Calculated properties

With r2SCAN meta-GGA, we obtain for InZn2Mg2 (P4/mbm) a NN Zn–Zn separation of 2.46 angstrom, a nearest-neighbour Zn–In distance of 2.71 angstrom and a nearest-neighbour Mg–Zn distance of 2.88 angstrom.
Calculations on RhMn2V3 (P4/mmm) with r2SCAN meta-GGA yield a nearest-neighbour V–Mn distance of 2.58 angstrom and a nearest-neighbour V–Rh distance of 2.64 angstrom.
With r2SCAN meta-GGA, we obtain for Al4Ga2Hf3 (C2/m) a nearest-neighbour Ga–Al distance of 2.62 angstrom, a nearest-neighbour Hf–Al distance of 2.83 angstrom and a nearest-neighbour Hf–Ga distance of 2.83 angstrom.
With r2SCAN meta-GGA, we obtain for SnTi5Sb2 (I4/mcm) a NN Sn–Sn separation of 2.71 angstrom, a NN Ti–Ti separation of 2.71 angstrom and a nearest-neighbour Ti–Sb distance of 2.77 angstrom.
Calculations on PtNi2Na2O6 (C2/m) with r2SCAN+U yield a nearest-neighbour Ni–O distance of 1.89 angstrom, a nearest-neighbour Pt–O distance of 2.01 angstrom and a nearest-neighbour Na–O distance of 2.30 angstrom.
Calculations on Sn3Ca3Sr4N2 (Cmmm) with r2SCAN meta-GGA yield a nearest-neighbour Sr–N distance of 2.47 angstrom, a nearest-neighbour Ca–N distance of 2.48 angstrom, a NN Sn–Sn separation of 3.27 angstrom and a nearest-neighbour Ca–Sn distance of 3.41 angstrom.
Calculations on RuCuSrO5 (C2/c) with r2SCAN+U yield a nearest-neighbour Cu–O distance of 1.87 angstrom, a nearest-neighbour Ru–O distance of 1.90 angstrom and a nearest-neighbour Sr–O distance of 2.52 angstrom.
Calculations on Pd4FeMn (Cmmm) with r2SCAN meta-GGA yield a nearest-neighbour Fe–Pd distance of 2.63 angstrom and a nearest-neighbour Mn–Pd distance of 2.63 angstrom.
Calculations on Zn4Au3PtSr2 (P-4m2) with r2SCAN meta-GGA yield a nearest-neighbour Au–Zn distance of 2.56 angstrom, a nearest-neighbour Pt–Zn distance of 2.57 angstrom and a nearest-neighbour Sr–Pt distance of 3.33 angstrom.
With r2SCAN meta-GGA, we obtain for Al2AuIr2CoTi2 (P-4m2) a nearest-neighbour Ti–Co distance of 2.60 angstrom, a nearest-neighbour Ti–Ir distance of 2.60 angstrom, a nearest-neighbour Co–Al distance of 2.62 angstrom, a nearest-neighbour Ir–Al distance of 2.62 angstrom and a nearest-neighbour Au–Al distance of 2.70 angstrom.
Calculations on MgK3Rb3Br8 (R-3m) with r2SCAN+rVV10 yield a nearest-neighbour Mg–Br distance of 2.73 angstrom, a nearest-neighbour K–Br distance of 3.24 angstrom and a nearest-neighbour Rb–Br distance of 3.36 angstrom.
Calculations on InHf2ScC (P4/mmm) with r2SCAN meta-GGA yield a nearest-neighbour Hf–C distance of 2.25 angstrom, a nearest-neighbour Sc–C distance of 2.26 angstrom and a nearest-neighbour Sc–In distance of 3.18 angstrom.
With r2SCAN+rVV10, we obtain for Cs2La2US6 (C2/m) a nearest-neighbour U–S distance of 2.72 angstrom, a nearest-neighbour La–S distance of 2.88 angstrom and a nearest-neighbour Cs–S distance of 3.52 angstrom.
With r2SCAN meta-GGA, we obtain for Mn2Fe4GeSi (R-3m) a nearest-neighbour Mn–Fe distance of 2.41 angstrom, a nearest-neighbour Fe–Si distance of 2.45 angstrom and a nearest-neighbour Fe–Ge distance of 2.48 angstrom.
With r2SCAN meta-GGA, we obtain for Li5NAt2 (Immm) a nearest-neighbour Li–N distance of 1.91 angstrom and a nearest-neighbour Li–At distance of 2.98 angstrom.
Calculations on W3Gd2O12 (Pbcn) with r2SCAN meta-GGA yield a nearest-neighbour W–O distance of 1.77 angstrom and a nearest-neighbour Gd–O distance of 2.27 angstrom.